DFT results

According to evGW0@r2SCAN, pyrophyllite dehydroxylate (Al$_2$Si$_4$O$_{11}$) has a calculated lowest direct bandgap of 7.829 eV.